Computed values

r²SCAN run on tetragonal Pd9V2Y (space group P4/mmm), In substituting for Pd (site 2 of 4), 1 in 18 finished: lattice constant a = 3.969 Å, lattice parameter c = 11.98 Å, mean distance between the dopant and its 12 nearest neighbours = 2.834 Å, relative variation of the volume per atom = 2.089 %
GW (G0W0@r2SCAN) run on B-divanadium pentoxide (space group C2/c), Ru substituting for vanadium, 1 in 8 finished: calculated max. energy gap near E_F = 1.407 eV, calculated HOMO-LUMO energy gap ΔE_HL = 1.407 eV [measured: undoped V2O5 (Pmmn): band gap = 2.3 eV]
r²SCAN run on PtNb2S4Se2 (space group C2/m), neutral Pt-on-S antisite (next to 3 Nb), 27-atom cell finished: DOS within ~0.4 eV of E_F = 0.160 states/eV per atom
r2SCAN+D3(BJ)-ATM run on orthorhombic barium metatitanate (space group C2221), Mg substituting for Ba (site 1 of 2), 1 in 6 finished: calculated max. energy gap near E_F = 2.937 eV, calculated HOMO-LUMO energy gap ΔE_HL = 2.937 eV [measured: undoped BaTiO3 (P4mm): band gap = 3.1 eV (bulk)]
r2SCAN+rVV10 run on NaSrRhF6 (space group P312), La substituting for Sr, 16.7% La finished: total magnetic moment per cell = 1 μ_B, largest local spin magnetic moment μ_spin = 0.130 μ_B
N12 run on tetragonal Cu2GaLa2(1 0 1) surface (space group P4/mbm), 5.2 Å film finished: γ_surf = 1.02 J m⁻²
r2SCAN+rVV10 run on orthorhombic Co3FeMnNi3 (space group Pmmm), Cr substituting for Mn, 1 in 4 finished: DOS within ~0.4 eV of E_F = 0.820 states/eV per atom, spin polarisation near the Fermi level = -41.07 %, total magnetic moment per cell = 53.44 μ_B, largest local spin magnetic moment μ_spin = 3.532 μ_B
GGA-PBEsol run on orthorhombic Ag2BaHfSe4(1 0 0) surface (space group I222), 10.0 Å film finished: E_vac − E_VBM = 5.56 eV
GAM run on tetragonal Al5Cu2(1 0 1) surface (space group I4/mmm), 8.3 Å film (remark: doubtful: it includes the strain energy of another functional's geometry) finished: γ_surf = 1.95 J m⁻²
GGA-PBEsol run on CuGa2AsSe2 (space group I-4m2), Sn substituting for As, 1 in 9 finished: ΔE_sub = 1.41 eV
r2SCAN+rVV10 run on Pd4NiAlP (space group P4/mmm), Cu substituting for Pd, 1 in 16 finished: ΔE_sub = 0.81 eV
LDA run on rhombohedral IrNi2Sc4 (space group R-3m) (remark: doubtful: it includes the strain energy of another functional's geometry) finished: E_f = -0.58 eV/atom
r²SCAN run on FeIr2Pt, (100) slab, about 8 Å thick, with Co for the outermost Fe finished: DOS within ~0.2 eV of E_F = 0.882 states/eV per atom, spin polarisation near the Fermi level = -16.72 %, largest local spin magnetic moment μ_spin = 3.249 μ_B
r²SCAN run on Nb2GaC (space group R-3m), neutral Nb-on-Ga antisite, 28-atom cell finished: DOS within ~0.4 eV of E_F = 0.407 states/eV per atom
optB88-vdW run on tetragonal IrLaSn3(1 0 0) surface (space group I4mm), 7.1 Å film (remark: doubtful: it includes the strain energy of another functional's geometry) finished: γ_surf = 0.75 J m⁻²
EAM (force field) run on tetragonal Au2Cu4Pd (space group P-4m2) finished: atomic volume = 14.8 Å^3/atom